* C14H8N2 (space group #14): r²SCAN+rVV10 field gradient Vzz (N) -7.93 ×10²¹ V/m², field gradient's asymmetry (N) 0.14, quadrupole coupling size (N) 3.92 MHz, highest NQR line (N) 3.07 MHz
* Ca2CuP2 (space group #12): DFT-r2SCAN field gradient Vzz (Cu) 9.04 ×10²¹ V/m², field gradient's asymmetry (Cu) 0.20, quadrupole coupling size (Cu) 48.1 MHz, highest NQR line (Cu) 24.2 MHz
* La2Cu4AuSn3 (space group #115): DFT-r2SCAN field gradient Vzz (La) 2.74 ×10²¹ V/m², field gradient's asymmetry (La) 0.62, quadrupole coupling size (La) 13.7 MHz, highest NQR line (La) 2.81 MHz
* FrVN2 (space group Fd-3m): DFT-r2SCAN field gradient Vzz (Fr) 0.00 ×10²¹ V/m², field gradient Vzz (V) 0.00 ×10²¹ V/m², field gradient Vzz (N) -1.69 ×10²¹ V/m², field gradient's asymmetry (N) 0.00, quadrupole coupling size (N) 0.837 MHz, highest NQR line (N) 0.628 MHz